Computed values

Formula & Symmetry & Functional & Cell volume per atom [Å3/atom] \\
\hline
C10H8N4O3S & P21 & r²SCAN+rVV10 & 10.1 \\
Y2ScCBi & P4/mmm & r2SCAN & 22.2 \\
orthorhombic La1 Pu1 S3 & Pnma & r2SCAN & 24.1 \\
monoclinic Al7 Ga4 Y3 & C2/m & r2SCAN & 18.8 \\
tetragonal Ni1 Pd6 Rh1 & P4/mmm & r2SCAN & 14.4 \\
Rh2SiBi & Pmc21 & r2SCAN & 17.6 \\
Ba3TiBi3 & Cmce & r²SCAN+rVV10 & 40.8 \\
tetragonal Hf1 Mg3 Pd4 & I4/mmm & r2SCAN & 16.5 \\